DFT results

compound; space group; case; functional; remark; result
Ni₃Si (nickel silicide); #221; r2SCAN lattice parameters and atomic positions; HSE06 + Boltzmann transport with a constant mean free path; not checked against measurements; "transverse orbital magnetoresistance Δρ/ρ at Bλ = 100 T nm (averaged over three axes) 0.98 %; transverse orbital magnetoresistance Δρ/ρ at Bλ = 1000 T nm (averaged over three axes) 39 %; orbital LMR at B × MFP = 100 T nm (mean of three axes) 0.15 %; orbital LMR at B × MFP = 1000 T nm (mean of three axes) 2.6 %"
CaPd₂Ge₂ (calcium palladium germanide); #139; r2SCAN lattice parameters and atomic positions; HSE06 + Boltzmann transport with a constant relaxation time; the same calculation in r2SCAN missed its lab check on Hall coefficients for a constant mean free path; "295 K ordinary Hall coeff. (low field, B along a, − for electrons, + for holes) 1.50 ×10⁻¹⁰ m³/C; low-field ordinary Hall coefficient RH at 295 K for B ∥ c 0.449 ×10⁻¹⁰ m³/C; 295 K ordinary Hall coeff. (low field, avg. over directions, − for electrons, + for holes) 1.15 ×10⁻¹⁰ m³/C"
an isolated pair of neutral Mo and Xe atoms; -; lowest electronic state found, spin-unrestricted; scalar-relativistic LDA; unlike r2SCAN's; "difference between the numbers of majority- and minority-spin electrons at 1 Å 0.00; difference between the numbers of majority- and minority-spin electrons at 1.3 Å 2; difference between the numbers of majority- and minority-spin electrons at 1.4 Å 0.00; difference between the numbers of majority- and minority-spin electrons at 2.2 Å 4"
gas-phase reaction Hf(CH3)2Cp2 + SiH(OSiH3)3 → Hf(Si(OSiH3)3)(CH3)Cp2 + CH4; -; "second reactant: a molecular model of a hydride; surface modeled: silica"; transition-state theory with Eckart tunneling on ωB97M-V//ωB97X-D3(BJ); not checked against measurements; "log₁₀ of the rate coefficient in cm³ molecule⁻¹ s⁻¹ at 100 °C in the high-pressure limit -33.7; log₁₀ of the rate coefficient in cm³ molecule⁻¹ s⁻¹ at 200 °C in the high-pressure limit -30.3; log₁₀ of the rate coefficient in cm³ molecule⁻¹ s⁻¹ at 300 °C in the high-pressure limit -28.0; log₁₀ of the rate coefficient in cm³ molecule⁻¹ s⁻¹ at 400 °C in the high-pressure limit -26.4"